Simulation summary

[LAK on r2SCAN geometries] a-InGaZnO4 at a low density of 5.53 g/cm³, O atom (bonded to 4 In; 3.12 Å from the defect) at interstitial H (charge -1; as H on metal; nearest metals Zn at 1.7 Å, In at 1.9 Å, Zn at 3.0 Å, Ga at 3.3 Å and Ga at 3.5 Å) (remark: such values missed their lab check; a learned potential made the glass; usually not the lowest form at this charge): quadrupole coupling C_Q of ¹⁷O = 2.85 MHz